Computed values

HSE06 gives W3Nb2S2Se8 [P3m1] a D(E) averaged from about 0.4 eV below to about 0.4 eV above EF of 0.338 states/eV per atom.

PBEsol gives Mo3IrPtAl3 [R3] a D(E) averaged from about 0.4 eV below to about 0.4 eV above EF of 0.819 states/eV per atom.

r²SCAN+D3(BJ) gives Mo3TiSSe7 [Cm] (pressure: 1 GPa) an atomic volume of 20 A^3/atom.

HSE06 predicts that Sc4PbAsTe2 [P2/m] has a lowest q = 0 optical phonon frequency ν_opt (minus sign if imaginary) of 66.93 cm⁻¹.

MACE-MPA-0 (machine-learned potential) predicts that In2Ga2La2O [I4/mmm] has a bulk modulus B0 of 37 GPa.

PBEsol predicts that Pt6Se [R-3m] has a calculated band gap of 0.0 eV.

AM05 gives Pt3TcO6 [Cmmm] ((010) in-plane biaxial strain of +1.5%) (remark: doubtful: the result may owe much to the strain of another method's geometry) a D(E) averaged from about 0.2 eV below to about 0.2 eV above EF of 0.422 states/eV per atom.

PBEsol gives Pb2ZnS2Se [C2] (in the ZnHg2S2Se lattice) a calculated band gap of 0.0 eV.

HSE06 gives Ba2Ge2AsP3 [C2] (uniaxially strained by +1.6% along [001]) a distance from P to its farthest first-shell neighbor of 2.337 angstrom and an average Poisson strain of -0.493 %.

r2SCAN gives Pd7Al3 [C2/m] (-2.4% biaxial strain in the (010) plane, other dimensions held) a calculated band gap of 0.0 eV.

MS0 predicts that PoSe3 [Im-3m] (+2.25% biaxial strain in the (001) plane) has an atomic volume of 26 A^3/atom.

rMS-RPBEl predicts that Rh5Ge [C2/m] ((001) in-plane biaxial strain of +3%) has a D(E) averaged from about 0.2 eV below to about 0.2 eV above EF of 1.195 states/eV per atom.